When W3Ge2Si4 (No. 42) is calculated with GGA-PBEsol, the formation energy from the elements is -0.29 eV/atom.

When a S_P center in Al2NP (No. 160) (1 out of 7) is calculated with GGA-PBE (remark: doubtful: it includes the strain energy of another functional's geometry), the substitution energy is -0.80 eV.

When K2LiP (No. 63) is calculated with PET-OMat-S (machine-learned potential), the bulk modulus B0 is 18 GPa.

When a neutral Al vacancy (site 2 of 4) in Ga4Al4P7As (P3m1) (48-atom cell) is calculated with GGA-PBEsol, the mean radial displacement of the defect's first coordination shell (positive outward) is -0.180 angstrom and the largest displacement magnitude among host-lattice atoms is 0.205 angstrom.

We ran PBE+D3(BJ) on a 2D sheet of TaMo2S5Se (No. 8) (1 ML) and found that its DOS within ~0.2 eV of EF is 0.372 states/eV per atom.

We ran revTPSS on a V_Ge× center (site 1 of 3) in Sn5SiGe6 (No. 157) (36-atom cell, chemical potentials of the pure elements) (remark: doubtful: it includes the strain energy of another functional's geometry) and found that its ΔEf is 1.77 eV.

When SnGe3Sb4 (No. 164) is calculated with PET-OMAD-S (machine-learned potential), the bulk modulus B0 is 59 GPa.

When ZnSiN2(11-20) (No. 166) (7.1 Å thick film) is calculated with GGA-PBEsol, the ionization potential is 4.61 eV.